Calculated properties

We ran ωB97M-V/SMD//B3LYP-D4 on the aqueous scission of the silicon–nitrogen bond in SiF3-N(CH3)SiH3 (a molecular model for SiCN) by HF in the presence of H3O⁺ (3 extra explicit H2O, [preassociated etchant] = 1 M, associative mechanism) (remark: this method missed its lab check) and found that its G_rel of the reactant complex (RC) at 25 °C, with the infinitely separated reactants set to zero is 34.7 kJ mol⁻¹, its Gibbs free energy of the first transition state (Si-F bond formation and H transfer) relative to the separated reactants at 25 °C is 49.2 kJ mol⁻¹, its G_rel of the 1st intermediate (adduct, T = 25 °C, referenced to separated reactants) is 28.3 kJ mol⁻¹, its Gibbs free energy change from the separated reactants to the second intermediate, an adduct, at 25 °C is -32.9 kJ mol⁻¹ and its Gibbs free energy of the product complex relative to the separated reactants at 25 °C is -80.6 kJ mol⁻¹.
We ran r2SCAN meta-GGA on an O atom (bonded to 5 Zn; to 4 Zn without the defect; 3.34 Å from the defect) at interstitial H (charge -1; as a hydroxyl; nearest metals Zn at 2.4 Å, Zn at 2.6 Å, Zn at 2.6 Å, Zn at 2.6 Å and Zn at 2.7 Å) in amorphous Ga-Zn oxide (Ga:Zn = 1:2) (remark: not checked against measurements; a learned potential made the glass; metals trap two of the electrons, and in HSE06 such forms are almost never as stable as charge +1; includes a lasting rearrangement of the glass; without the cell's charged background, about 0.2 eV higher per unit of positive charge; with the core hole its sign may differ) and found that its O 1s XPS binding energy shift (initial-state approximation) referenced to the mean of all O sites in the defect-free film is -0.16 eV and its initial-state ΔBE(O 1s) vs. the same atom without the defect is -0.16 eV.
We ran RPBE//rev-vdW-DF2 on SiH3Cl adsorbed on Si-terminated Mo3Si(110) precovered with 7.4 Br per nm² (1.35 nm² cell) (remark: a rough estimate, and no saddle) and found that its energy for the molecule to squeeze through the adlayer, with the gas-phase molecule as zero is 1.88 eV.
When an O atom (bonded to 4 In at 2.08 to 2.29 Å) in amorphous In-Zn oxide (In:Zn = 5:1) (defect-free, quenched sample 7) is calculated with r2SCAN meta-GGA (remark: such values missed their lab check; a learned potential made the glass), the C_Q (e²qQ/h) of ¹⁷O is 1.97 MHz and the quadrupolar asymmetry parameter ηQ is 0.53.
We ran CCSD(T)//ωB97X-D3(BJ) on the protonolysis reaction In(CH3)(OH)2(g) + H2O(g) → In(OH)3(g) + CH4(g) and found that its ΔH_rxn at 298 K is -31.2 kJ mol⁻¹.
We ran DD-PBE0 on HSE06 geometries on a complex of a Mg substitutional on Al and interstitial Cu (Mg_Al–Cu_i) in alpha-aluminum(III) oxide (charge -1, spin 1/2, about C3 symmetry, nucleus: O with 4 Al at 1.92 to 2.05 Å and 1 Cu at 2.18 Å, 3.9 Å from the atom with the most spin, mean of 3 alike) (remark: this charge is never the stable one) and found that its Fermi contact hyperfine coupling a_iso of ¹⁷O is -4.53 MHz, its ¹⁷O dipolar hyperfine coupling T (A∥ = a_iso + 2T) is -0.79 MHz, its ¹⁷O quadrupole coupling constant is 1.81 MHz and its Voronoi atomic spin population ρ is 0.003 electrons.
We ran rev-vdW-DF2 on a substitutional scandium impurity on a host site 0.7 Å below the stepped (211) face of iridium and found that its height of the scandium atom over the uppermost atoms of the pristine surface is -0.32 Å, its Sc displacement from the ideal lattice site is 0.40 Å, its r(Sc–nearest Ir) is 2.68 Å, its net charge on scandium (Bader partitioning) is 1.54 e and its maximum host-atom displacement is 0.07 Å.
We ran r2SCAN meta-GGA on an O atom (bonded to 1 In and 2 Zn; 2.65 Å from the defect) at an O vacancy holding one H (charge -1; as H on metal; the missing O was bonded to 3 In and 1 Zn; nearest metals In at 2.0 Å, Zn at 2.2 Å, In at 2.3 Å, In at 2.3 Å and Ga at 3.0 Å) in amorphous oxide with a metal composition of In:Ga:Zn = 3:1:1 (remark: such values missed their lab check; a learned potential made the glass; it may ionize in a larger cell; metals trap two of the electrons, and in HSE06 such forms are almost never as stable as charge +1; includes a lasting rearrangement of the glass) and found that its C_Q (e²qQ/h) of ¹⁷O is 4.12 MHz and its quadrupolar asymmetry parameter ηQ is 0.84.
When gaseous TaCl4(NH2) (name: amidotetrachlorotantalum) is calculated with G0W0@ωB97X-D3(BJ)//ωB97X-D3(BJ) (remark: not checked against measurements), the binding energy of occupied level 1, counted from the highest, with levels of like energy grouped is 11.0 eV, the binding energy of occupied level 2, counted from the highest, with levels of like energy grouped is 11.4 eV, the binding energy of occupied level 3, counted from the highest, with levels of like energy grouped is 11.8 eV, the binding energy of occupied level 4, counted from the highest, with levels of like energy grouped is 12.4 eV, the binding energy of occupied level 5, counted from the highest, with levels of like energy grouped is 12.8 eV and the binding energy of occupied level 6, counted from the highest, with levels of like energy grouped is 13.2 eV.
We ran HSE06 hybrid DFT on F on O's site in cubic Sc2O3 [Ia-3] (net spin 0 μB at charge +1 and 1 μB at charge 0) (remark: such energies were too low in their lab check) and found that its Franck-Condon photoionization energy for electron release from charge 0 is 1.76 eV and its vertical optical emission energy, defect to valence band, charge 0 before capture is 3.95 eV.
We ran PBEsol ΔSCF on r2SCAN+rVV10 geometries on a C atom (bonded to H, 2 C and Hf; one of 10 alike) of intact adsorbed HfCp2Me2 on OH-terminated m-HfO2(-111) (terminal OH: 2.3 nm⁻², bridging OH: 2.3 nm⁻²) (coverage 0.76 × 10¹⁴ cm⁻²) (remark: not checked against measurements) and found that its core-level C 1s binding-energy shift (relative to C bonded to H, 2 C and Hf in gaseous HfCp2Me2) is -0.16 eV.
When Mo dissolved in Ta4N5 [I4/m, No. 87] (chemical potentials bounded by the elemental phases or spontaneous vacancy formation, competing compounds not considered) is calculated with r2SCAN meta-GGA (remark: not checked against measurements), the equilibrium activation energy for diffusion by the interstitial mechanism, relative to its most stable site (Ta-rich limit) is 5.16 eV and the equilibrium activation energy for diffusion by the interstitial mechanism, relative to its most stable site (N-rich limit) is 7.12 eV.
We ran r2SCAN meta-GGA on interstitial F at the coincidence interface of tetragonal MoSi2(110) with N-terminated wurtzite AlN(000-1) (one solute atom per 0.71 nm², matched at 4:9 surface cells, rotated by 0.1°, AlN strained by -2.8% and -3.1%) (remark: not checked against measurements; an idealized interface, with no sites tried inside the AlN) and found that its ΔE_seg for the preferred segregation site, vs an interstitial site in bulk MoSi2 (<0 = bound) is -5.64 eV.
When La on Zr's site next to Si on Zr's site in monoclinic ZrO2 [P21/c] (charge 0, spin 1/2, about C1 symmetry, nucleus: Zr with 7 O at 2.08 to 2.27 Å, 2.27 Å from the atom with the most spin) is calculated with PBEsol on HSE06 geometries (remark: a lower, rearranged state exists), the ⁹¹Zr quadrupole coupling constant CQ is -35.9 MHz and the Voronoi atomic spin population ρ is -0.011 electrons.
When the second transition structure in the reaction where the H2PO4⁻ anion cleaves the Si–N bond of Si(NH2)F2–NHSiH3 (a molecular model of silicon nitride) in water (3 further explicit waters, etchant at 1 mol/L, associative path; at this point: Si-O forms) is calculated with ωB97M-V/SMD//B3LYP-D4, the WBI of the Si–N bond to the leaving group is 0.75, the intrinsic atomic orbital (IAO) charge on the Si center is 1.89 e, the IAO-derived partial atomic charge on the N being displaced is -1.20 e and the Wiberg bond order (WBO) of the forming silicon–oxygen bond is 0.09.
When an ordered alloy with Bi on 1 of 8 N sites in AlN [P63mc] (wurtzite structure, neutral Al8N7Bi cell of symmetry P3m1, in tension along [0001], other stresses relaxed) is calculated with r2SCAN meta-GGA, the separation of the aluminum–nitrogen neighbours most extended by the load at 0% applied tensile strain is 1.999 Å, the separation of the aluminum–nitrogen neighbours most extended by the load at 1% applied tensile strain is 2.017 Å, the separation of the aluminum–nitrogen neighbours most extended by the load at 2.5% applied tensile strain is 2.046 Å, the separation of the aluminum–nitrogen neighbours most extended by the load at 5% applied tensile strain is 2.117 Å, the separation of the aluminum–nitrogen neighbours most extended by the load at 7.5% applied tensile strain is 2.223 Å and the separation of the aluminum–nitrogen neighbours most extended by the load at 8.8% applied tensile strain is 2.321 Å.
We ran TASK on V_Al near the interface of coherently strained Al0.25Ga0.75N on GaN(0001) (4.2 Å into Al0.25Ga0.75N from interface 1, Ga-face (0001) GaN against Al0.25Ga0.75N, site bonded to 4 N) (remark: one site in one model; a metastable level in HSE06; a broken-symmetry spin state; the same calculation in HSE06 missed its lab check) and found that its ε(+1/0) − E_VBM, GaN is 0.08 eV.
When an ordered monolayer of the amine C6H7N (R-NH2 → RNH2*, R = phenyl) on bare rutile GeO2(110) (grafting density 4.2 molecules/nm², 3 per simulation cell) is calculated with r2SCAN+rVV10 on rev-vdW-DF2 geometries (remark: not checked against measurements; sensitive to the slab's thickness; not every molecule is bonded to the surface), the monolayer formation energy per molecule from the uncoated substrate and the vapor (negative values favorable) is -1.66 eV.
When a Pt atom (in C8H13Pt; bonded to 7 C, and to Ge of the surface) of reacted Pt(MeCp)Me3 (split into C8H13Pt (on Ge) and CH3 (on Ge)) on bare Ge(100), with buckled dimers (p(2×2)) (coverage 0.78 per nm²) is calculated with r2SCAN on r2SCAN+rVV10 geometries (remark: other products may be lower), the Bader effective charge of platinum in the ground state is 0.21 e, the atoms-in-molecules (AIM) charge on Pt with the core vacancy present and its charge counted is 0.23 e and the number of electrons gained by the adsorbate on core-hole formation from Bader analysis, which overestimates the charge transfer is 0.41.
We ran optB88-vdW//rev-vdW-DF2 on the reaction Rh(hfac)(CO)2* → Rh(CO)2* + hfac* on Rh(111) precovered with 15.9 Zn per nm² (1.57 nm² cell, hfac: hexafluoroacetylacetonate) (remark: the same calculation in rev-vdW-DF2 missed its lab check on clean surfaces' barriers) and found that its activation barrier relative to the adsorbed reactant is 0.45 eV, its saddle-point energy with respect to the gaseous reactant is -0.74 eV and its change in transition-state energy from the clean surface, with both energies relative to the gas is 1.77 eV.
We ran DFT (PBEsol) on Zn diffusion along the Σ13 (320)[001] symmetric tilt grain boundary in fcc Cu (remark: the same calculation in r2SCAN missed its lab check; may depend on the cell's width) and found that its activation energy difference relative to bulk diffusion, along the easiest direction is -1.15 eV and its effective boundary activation energy with segregation, Qgb + E_seg, minus the bulk activation energy (lowest-Q direction) is -1.34 eV.
We ran rev-vdW-DF2 on SiH2I2* dissociation into SiH2I* and I* on Si-terminated NiSi2(111) with 15.6 preadsorbed Ni atoms per nm² (supercell area of 1.15 nm²) (remark: this method missed its lab check on clean surfaces' barriers; an adsorbed state may be short-lived; it may split as it lands) and found that its activation barrier relative to the adsorbed reactant is 0.05 eV.
We ran rev-vdW-DF2 on the band of the bend of OH bonded to Si (mixed with the Si-O stretch of OH bonded to Si; the higher in wavenumber of 2 such; one mode per cell) at the reacting site before the step O-HfCl3* + N2H4 → O-HfCl2(NHNH2)* + HCl (earlier: HfCl4 binds at O-H and loses Cl as HCl) on hydroxylated α-cristobalite SiO2(101) (single silanols, 4.9 OH/nm²) (1.6 nm² surface cell) (remark: such values missed their lab check in r2SCAN+rVV10) and found that its harmonic frequency is 895 cm^-1.
We ran r2SCAN meta-GGA on an extra Cl atom in amorphous Ir45Ta55 (in one cell, at the highest saddle of the easiest endless path, with nearby atoms Ir 2.27, Ta 2.31, Ta 2.34, Ta 2.40, Ta 2.49, Ta 2.90 Å away) (remark: a learned potential made the glass) and found that its Cl net atomic charge (Bader partitioning) is -1.02 e, its approximate V̄_Cl per atom is 17.0 Å3 and its largest single-atom displacement in the host matrix (species: Ta) is 0.69 Å.
When a complex of a N substitutional on O and an O vacancy (N_O–V_O) in beta-gallium sesquioxide [C2/m, No. 12] (4-fold Ga-coordinated O site (mean distance 2.01 Å) and 3-fold Ga-coordinated O site (mean distance 1.87 Å), total magnetic moment 0 μB for q = +3 and 1 μB for q = +2) is calculated with r2SCAN meta-GGA (remark: the pair isn't bound at some charges; one charge would lose its carrier to a band; the host also self-traps holes; such barriers missed their lab check, and real ones can be far lower), the classical barrier to hole trapping by the defect in charge state +2, from configuration-coordinate curves is 0.76 eV.
We ran r2SCAN meta-GGA on GaSb (F-43m) with Sn on 3.12% of the Ga sites (5.5×10²⁰ cm⁻³) (periodic array of neutral dopants, at the undoped r2SCAN+rVV10 lattice, no spin-orbit coupling) (remark: the same calculation in HSE06 missed its lab check) and found that its calculated Eg(charged) − Eg(neutral) for the undoped host with as many extra electrons in jellium is 0.000 eV.
When the reaction Hf(CH3)(NH2)Cp2* → Hf(NH2)Cp2* + CH3* on Hf/N-terminated HfN(100) is calculated with harmonic transition-state theory on optB88-vdW//rev-vdW-DF2 (remark: the same calculation in rev-vdW-DF2 missed its lab check on barriers), the decadic logarithm of the forward rate coefficient in s⁻¹ at 200 °C is 7.2, the decadic logarithm of the forward rate coefficient in s⁻¹ at 300 °C is 8.2, the decadic logarithm of the forward rate coefficient in s⁻¹ at 400 °C is 9.0 and the log10 of the reverse rate constant in s⁻¹ at 300 °C, per site at unit coverages is 2.9.
We ran B3LYP-D4/C-PCM on the second transition state in the aqueous cleavage of the Si-C bond of Si(OH)2F-CH3 (a cluster model of a low-k organosilicate) by water (helped by NH3) (3 further explicit waters, etchant at 1 mol/L, associative path; at this point: Si-C breaks and H transfer) and found that its length of the Si–C bond to the leaving group is 2.458 Å and its absolute value of the imaginary frequency is 1308 cm^-1.
When a surface Ti atom (bonded to 5 O, and to N of the adsorbate; 1.5 Å below the adsorbate-free surface's top heavy atom) beside intact adsorbed imidazole on (001)-oriented anatase TiO2 after surface hydroxylation (4.7 × 10¹⁴ terminal OH groups/cm²) (coverage 0.78 × 10¹⁴ cm⁻²) is calculated with r2SCAN ΔSCF on r2SCAN+rVV10 geometries (remark: the real surface's full reconstruction is left out; less sure for a transition metal in a compound), the ΔBE(Ti 2p3/2) vs. the substrate peak is -0.02 eV, the Ti 2p3/2 CLS in the initial-state approximation, relative to the substrate peak is -0.15 eV and the screening component of the substrate-referenced titanium 2p3/2 binding-energy shift is 0.13 eV.
When an ordered monolayer of the carboxylic acid C7H6O2 (R-COOH → RCOO* + H*, R = phenyl, H* on a surface anion) on clean MgO(100) surface (grafting density 3.25 molecules/nm², 2 per simulation cell) is calculated with rev-vdW-DF2 (remark: this kind of calculation missed its lab check), the monolayer height, measured from the uncoated surface's highest atom to the molecules' highest atom with H omitted is 5.8 Å.
When the displacement of one H2O from [Ba(H2O)9]²⁺(aq) by NO3⁻(aq) to form [Ba(NO3)(H2O)8]⁺(aq) (ligand, in any protonation state: nitrate) is calculated with r2SCAN-D4/SMD//B3LYP-D4 with no outer waters (remark: the same calculation in ωB97M-V/SMD missed its lab check; the method's mean absolute error on like measurements is 10.1 log units), the log10 of the stability constant at 25 °C is 1.4.
We ran harmonic transition-state theory on r2SCAN+rVV10//rev-vdW-DF2 on the reaction Ru(C2H5)Cp(CO)2* → Ru(C2H5)Cp(CO)* + CO* on Ru(10-15) precovered with 1.8 (Cp) per nm² (1.69 nm² cell) (remark: the same calculation in rev-vdW-DF2 missed its lab check on clean surfaces' barriers; may be too fast, as any rise to the separated fragments isn't counted) and found that its decadic logarithm of the forward rate coefficient in s⁻¹ at 200 °C is 12.6, its decadic logarithm of the forward rate coefficient in s⁻¹ at 300 °C is 12.6, its decadic logarithm of the forward rate coefficient in s⁻¹ at 400 °C is 12.6 and its log10 of the reactive uptake coefficient at 300 °C, excluding site blocking by the layer is 0.0.